Simulation summary

Within r2SCAN+rVV10, the band of the bend of NH bonded to two Si (mixed with the wag of NH2 bonded to Si; the lower in wavenumber of 2 such; 9 modes per cell) on β-Si<sub>3</sub>N<sub>4</sub>(0001) with surface densities of 6.0 nm⁻² for NH<sub>2</sub> and 6.0 nm⁻² for NH (A<sub>cell</sub> = 1.5 nm²) is found to have a relative contribution of the named vibration to the band of 76 %.
The band of the rock of CH3 bonded to Si (mixed with the antisymmetric Si-C stretch of CH3 bonded to Si; motion of the slab's own bonds; the 3rd highest in wavenumber of 3 such; 10 modes per cell) on amorphous SiO<sub>2</sub> bearing 2.1 O-bound trimethylsilyl (TMS) groups and 2.1 OH per square nanometer (A<sub>cell</sub> = 1.5 nm²) was studied in r2SCAN+rVV10 (remark: one small patch, and a learned potential made the glass; less sure, as it couples to atoms that were held), where its relative contribution of the named vibration to the band equals 58 %.
The band of the symmetric Si-Cl stretch of Cl bonded to Si (mixed with the motion of the slab's own bonds; Si-Si stretch of Si bonded to three Cl and Si; one mode per cell) at the reacting site after the step SiCl2(g) + Cl* → SiCl3* (at a surface Si atom) on Si(001)(2×1)-Cl (A<sub>cell</sub> = 2.4 nm²) was studied in r2SCAN+rVV10 (remark: the product may have lower forms; less sure, as it couples to atoms that were held), where its relative contribution of the named vibration to the band equals 37 %.
The band of the Hf-Cl stretch of Cl bonded to Hf (one mode per cell) at the reacting site after the step HfCl4 → HfCl3* + Cl* on clean alpha-Al<sub>2</sub>O<sub>3</sub> (0001) (A<sub>cell</sub> = 1.4 nm²) was studied in r2SCAN+rVV10 (remark: the product may have lower forms; less sure, as it couples to atoms that were held), where its relative contribution of the named vibration to the band equals 70 %.
Within r2SCAN+rVV10, the band of the rock of CH2 bonded to C and N (mixed with the rock of CH3 bonded to C; rock of CH3 bonded to N; the higher in wavenumber of 2 such; 2 modes per cell) at the reacting site after the step Ge-H* + Hf(NEtMe)4 → Ge-Hf(NEtMe)3* + HNEtMe on Ge(100)-(2×1), with one H on each dimer atom (1.3 nm² cell) (remark: the product may have lower forms) is found to have a relative contribution of the named vibration to the band of 31 %.
Within r2SCAN+rVV10, the band of the antisymmetric Hf-O stretch of OH bonded to two Hf (mixed with the skeletal bend at Hf bonded to seven O; one mode per cell) at the reacting site after the step O-H* + HfI4 → O-HfI3* + HI on hydroxylated (-111) face of monoclinic-phase HfO<sub>2</sub> with singly coordinated OH at 2.3 nm⁻² and bridging OH at 2.3 nm⁻² (A<sub>cell</sub> = 1.3 nm²) (remark: the product may have lower forms; less sure, as it couples to atoms that were held) is found to have a relative contribution of the named vibration to the band of 60 %.